Simulation summary

| Formula | Method | new In–O bond length in the first product [Å] | MBO of the newly formed In–O bond in product 1 | Hirshfeld atomic charge of indium in product 1 [e] | H–C internuclear separation for the new bond in the second-listed product [Å] | H–C Mayer bond order in the second product (new bond) |
|---|---|---|---|---|---|---|
| the gas-phase protolysis In(CH3)3 + H2O2 → In(CH3)2(OOH) + CH4 | ωB97X-D3(BJ) | 2.04 | 0.84 | 0.65 | 1.10 | 1.00 |